formula; symmetry; system; functional; result
Ti3AlN; Pm-3m; interstitial He; r2SCAN meta-GGA; "E_bind (single He interstitial) -3.28 eV; volume occupied by a single inserted He atom 5.2 Å^3; ΔM_tot of the cell on adding one He atom 2.22 Bohr magnetons"
monoclinic nickel diphosphide; -; -; r2SCAN+rVV10; incompressibility 123 GPa